{"formula": "hexagonal diamond silicon", "sg": "P6_3/mmc, no. 194", "xc": "DFT-PBE", "remark": "doubtful: it includes the strain energy of another functional's geometry", "energy relative to the Ia-3 phase [meV atom⁻¹]": -147.0}
{"formula": "lanthana (La2O3)", "sg": "Pbcn, no. 60", "xc": "DFT-r2SCAN", "remark": "doubtful: it includes the strain energy of another functional's geometry", "energy relative to the Ia-3 phase [meV atom⁻¹]": 53.81}
{"formula": "indium(III) oxide (In2O3)", "sg": "Pbcn, no. 60", "xc": "LDA (VWN)", "remark": "doubtful: it includes the strain energy of another functional's geometry", "energy relative to the Ia-3 phase [meV atom⁻¹]": 35.32}
{"formula": "yttria (Y2O3)", "sg": "P2_1/m, no. 11", "xc": "DFT (LDA)", "remark": "doubtful: it includes the strain energy of another functional's geometry", "energy relative to the Ia-3 phase [meV atom⁻¹]": 64.54}
{"formula": "corundum-type manganese sesquioxide", "sg": "R-3c, no. 167", "xc": "PET-OMat-S (machine-learned potential)", "remark": "not the ground state", "energy relative to the Ia-3 phase [meV atom⁻¹]": 62.46}
{"formula": "monoclinic lutetia", "xc": "DFT-PBE", "energy relative to the Ia-3 phase [meV atom⁻¹]": 55.72}